Simulation summary

compound & space group & system & theory & remark & energy of substitution [eV] \\
\hline
rhombohedral Ti2Nb4Co7 & R3m, no. 160 & substitutional Al on the Ti site (AlTi) (15-fold site), sublattice concentration 1/8 & r2SCAN+rVV10 & doubtful: it includes the strain energy of another functional's geometry & 0.02 \\
YPd2Al & P63/mmc & Ni substituting for Al, 1 in 8 & r2SCAN meta-GGA & doubtful & 1.57 \\